r²SCAN+rVV10 predicts that BiSnSc₄Te₂ (P2/m, no. 10) has a Re(ε) at 633 nm of 5.3 and an imaginary relative permittivity (2nk) at 633 nm of 13.
r2SCAN predicts that Pt₄RhY (Cmmm, no. 65) has an imaginary dielectric function ε2 (interband only) at 0.5 eV of 108, an imaginary dielectric function ε2 (interband only) at 0.75 eV of 71, an imaginary dielectric function ε2 (interband only) at 1 eV of 62, an imaginary dielectric function ε2 (interband only) at 1.25 eV of 38, an imaginary dielectric function ε2 (interband only) at 1.5 eV of 32 and an imaginary dielectric function ε2 (interband only) at 2 eV of 21.
r²SCAN+rVV10 predicts that BiY₃As (Pnma, no. 62) has an Y 4d PDOS per atom integrated over occupied states of 2.1, a mean energy of the filled yttrium 4d states measured from the Fermi level of -2.09 eV, a Bi 6s PDOS per atom integrated over occupied states of 1.6, a mean energy of the filled bismuth 6s states measured from the Fermi level of -11.40 eV, a Bi 6p PDOS per atom integrated over occupied states of 3.8 and a mean energy of the filled bismuth 6p states measured from the Fermi level of -2.97 eV.
r2SCAN gives Ga₁₁RhSr (C2/m, no. 12) a reflectance at 450 nm of 72 %, a reflectance at 550 nm of 71 %, a reflectance at 633 nm of 72 % and a reflectance at 650 nm of 73 %.
r2SCAN gives Mn₄GeC₂As (P6̄m2, no. 187) (remark: metallic, and in good metals electrons carry most of the heat) a K/μ of 2.02, a longitudinal wave velocity of 6.00 km/s, a transverse elastic wave velocity vt of 3.27 km/s, an average acoustic velocity of 3.65 km/s, a TD of 482 K and a minimum lattice contribution to the thermal conductivity of 1.4 W/mK.
HSE06 gives 18H-SiC (P3m1) a theoretical bandgap of 2.9 eV. Experimentally, SiC (4H, P63mc) has a band gap of 3.26 eV (300 K).
r²SCAN+U+rVV10 gives TlCu2TcCl8 (P-1) an electric field gradient Vzz at Tc of -7.44 ×10²¹ V/m², an asymmetry parameter of the electric field gradient at Tc of 0.30, an absolute value of the nuclear quadrupole coupling constant of technetium of 23.2 MHz and a highest nuclear quadrupole resonance frequency of technetium of 3.84 MHz.
HSE06 gives Ba3Ce2O5Cl2 (I4/mmm) a theoretical bandgap of 1.4 eV.
r2SCAN predicts that BaRuB₂O₆ (R3̄, no. 148) has a valence-band separation Ev1 − Ev2 within the VBM spin channel of 0.62 eV.
r²SCAN+rVV10 predicts that Mg(NO₃)₂·2H₂O (P2₁/c, no. 14) has an avg. Bader charge (Mg) of 1.78 e, an avg. Bader charge (N) of 0.93 e, an avg. Bader charge (H) of 0.63 e and an avg. Bader charge (O) of -0.77 e.
HSE06 predicts that ThAgRbS₃ (Cmcm, no. 63) has a theoretical bandgap of 3.4 eV.
r2SCAN predicts that InAc₂NaS₅ (Cmc2₁, no. 36) has an In 5s PDOS per atom integrated over occupied states of 0.9, an indium 5s band centre (filled states only, valence band top at zero) of -6.31 eV, an In 5p PDOS per atom integrated over occupied states of 1.6, an Ac 6d PDOS per atom integrated over occupied states of 1.7, an Ac 5f PDOS per atom integrated over occupied states of 0.5 and an actinium 5f band centre (filled states only, valence band top at zero) of -2.66 eV.
r2SCAN gives Ir₃LuRa₄O₁₂ (R3̄m, no. 166) an avg. Bader charge (Ra) of 1.65 e, an avg. Bader charge (Lu) of 2.17 e, an avg. Bader charge (Ir) of 1.73 e and an avg. Bader charge (O) of -1.16 e.
r2SCAN predicts that Sn₄CuPt₃Sr₂ (P4̄m2, no. 115) has a theoretical band gap with SOC of 0.00 eV.
r2SCAN gives Ga₄ZnPd₃La₂ (P4̄m2, no. 115) (remark: metallic, and in good metals electrons carry most of the heat) a K/μ of 5.04, a longitudinal wave velocity of 4.00 km/s, a transverse elastic wave velocity vt of 1.58 km/s, an average acoustic velocity of 1.80 km/s, a TD of 198 K and a minimum lattice contribution to the thermal conductivity of 0.55 W/mK.
r2SCAN predicts that InCu₂BS₄ (I4̄, no. 82) has an in-plane electron effective mass m*ab of 0.24 m₀ and a me* along c of 0.27 m₀.